Computed values

ZrTi3S6O2 (Amm2)
functional: r²SCAN+rVV10
remark: doubtful: it includes the strain energy of another functional's geometry
formation energy referenced to the Cmmm phases of ZrTi3O8 and ZrTi3S8: 93.94 meV/atom